Formula; Space group; Case; Functional; Remark; Highest phonon wavenumber at q = 0 (without LO–TO splitting) [cm⁻¹]
cubic BaCrO6SrTa; F-43m, #216; P = 8 GPa; r²SCAN; "not the ground state; without LO-TO splitting"; 873
PbWF6; P312; -; PET-MAD-S 1.6 (machine-learned potential); without LO-TO splitting; 563
orthorhombic Ca2PbSb2; Immm, #71; -; MACE-MPA-0 (machine-learned potential); without LO-TO splitting; 162
trigonal C3GeNbW; P3m1, #156; -; PET-MAD-S 1.6 (machine-learned potential); without LO-TO splitting; 705